r2SCAN+rVV10 predicts that a F atom occupying an O lattice site (site 2 of 2) in jimboite (Mn₃B₂O₆) (1/24 substitution) (remark: not the ground state) has a net spin magnetization integrated over the cell of 59 Bohr magnetons and a maximum site-projected spin moment of 4.416 Bohr magnetons.
HISS predicts that the Ag₂In (010) surface (No. 62) (thickness t = 4.2 Å) (remark: doubtful) has a density of states within about 0.2 eV of the Fermi energy of 0.249 states/eV per atom.
PBEsol+D3(BJ) predicts that SrCaZn₂Cl₈ (No. 82) has an ω_max(Γ) of the simulation cell of 305.1 1/cm and a mixing enthalpy with respect to I41/a SrZnCl₄ and I41/a CaZnCl₄ of 3.086 meV per atom.
DFT (PBEsol) predicts that a neutral missing O atom (site 6 of 6) in CuGaSn₃O₈ (No. 8) (26-atom host supercell) has a density of states within about 0.4 eV of the Fermi energy of 0.156 states/eV per atom.
r2SCANh predicts that a Sc atom occupying a Pb lattice site in pyrite-type plumbic oxide (1/8 substitution) has a calculated HOMO-LUMO gap of 0.000 eV, a net spin magnetization integrated over the cell of 1 Bohr magnetons and a maximum site-projected spin moment of 0.140 Bohr magnetons.
DFT (PBEsol) gives a Fe atom occupying a Zn lattice site (site 3 of 3) in Zn₅S₂Se₃ (No. 8) (1/15 substitution) a calculated HOMO-LUMO gap of 0.000 eV.
MS2 gives RaI₂Br₂ (No. 1) a calculated band-gap energy of 2.13 eV.
HSEsol predicts that the (101) surface of SrRuGa (P4/nmm) (15.1 Å film) has a density of states within about 0.2 eV of the Fermi energy of 0.346 states/eV per atom.
hybrid DFT (HSE06) gives the SrCuMnSe₃ (110) surface (No. 63) (thickness t = 11.2 Å) a net spin moment of 0.67 μB/atom.
HSE12 predicts that Ir substituting for Pt (next to 12 Pt) in Pt7Cu (Fm-3m) (1 in 28) has a density of states within about 0.4 eV of the Fermi energy of 0.742 states/eV per atom.
hybrid DFT (HSE06) gives a Pt atom occupying a Mg lattice site (site 2 of 2) in Mg₂SiO₄ (dimagnesium silicate) (No. 164) (1/12 substitution) a calculated largest spacing between adjacent energy levels near the Fermi level of 3.151 eV, a calculated HOMO-LUMO gap of 3.151 eV, a net spin magnetization integrated over the cell of 2 Bohr magnetons and a maximum site-projected spin moment of 1.341 Bohr magnetons. Measurements on undoped Mg2SiO4 (forsterite, olivine, Pnma) find a band gap of 8.8 eV (approximate).
hybrid DFT (HSE06) predicts that a neutral missing Al atom (next to 1 As and 3 Sb) in Ga₂AlAsSb₂ (No. 6) (pure-element reservoirs, 24-atom supercell) (remark: doubtful: it includes the strain energy of another functional's geometry) has a formation energy of 3.10 eV.
HSE06+BSE predicts that a nanosheet of As₂O₃ (arsenious oxide) (No. 5) (1 monolayer) has a binding energy of the first direct exciton of 2.449 eV and a spectral position of the lowest-energy bright exciton of 3.244 eV.
DFT (PBEsol) gives a neutral missing Sr atom in SrMg₂Y (No. 123) (pure-element reservoirs, 32-atom supercell) a formation energy of 1.70 eV.
vdW-DF3-opt2 gives Ir2CoNiRh2Al8 (Imm2) a calculated band-gap energy of 0.00 eV.
PBEsol+D3 predicts that the (100) surface of Al2BP2As (I-4m2) (3.6 Å film) has an ionization energy of 5.15 eV.